Computed values

With r²SCAN, we obtain for the gallium telluride Ga5Te8 in P-42m a volume of 33.1 Å³/atom.